When a surface Hf atom (bonded to 6 O, and to N of the adsorbate; 1.8 Å below the adsorbate-free surface's top heavy atom; one of 2 alike) beside reacted Hf(NMe2)4 (split into C6H18HfN3 (on Hf and O) and C2H7N (with H from the slab, with no bond to the surface)) on OH-terminated m-HfO$_{2}$($\bar{1}$11) (terminal OH: 2.3 nm⁻², bridging OH: 2.3 nm⁻²) (coverage 0.76 per nm²) is calculated with r2SCAN on r2SCAN+rVV10 geometries (remark: other products may be lower), the Bader charge of Hf (ground state) is 2.64 e, the Bader charge of Hf (with the core hole, counting its charge) is 2.76 e and the range of the initial-state Hf 4f7/2 shifts over the like atoms (highest less lowest) is 0.05 eV.